crystal, system, method, remark, change in adsorption energy from the clean surface (positive if weaker) [eV]
CH3OH* on Ru(0001) at an EtCp precoverage of 1.9 nm⁻², slab area 1.59 × 10⁻¹⁴ cm² per cell, RPBE//rev-vdW-DF2, the same calculation in rev-vdW-DF2 missed its lab check on clean surfaces; the clean surface's cell may differ in width; it binds differently on the clean surface, 0.14
COOH adsorbed on Mo(110) precovered with 2.3 (Cp) per nm², 1.75 nm² cell, optB88-vdW//rev-vdW-DF2, the same calculation in rev-vdW-DF2 missed its lab check on clean surfaces; the clean surface's cell may differ in width, -0.14
Al(CH3)2 adsorbed on Al-terminated θ-CuAl2(001) precovered with 2.2 acac per nm², "1.83 nm² cell, acac: acetylacetonate", optB88-vdW//rev-vdW-DF2, the same calculation in rev-vdW-DF2 missed its lab check on clean surfaces; the surface itself rearranges; the layer has a lower arrangement that the search missed; the clean surface's cell may differ in width, -0.27
Rh(cyclo[CCHCHCHCH])(CO)2 adsorbed on Rh(111) precovered with 5.7 CO per nm², slab area 1.57 × 10⁻¹⁴ cm² per cell, rev-vdW-DF2, this method missed its lab check on clean surfaces; a ligand is bound by another atom than usual, 0.24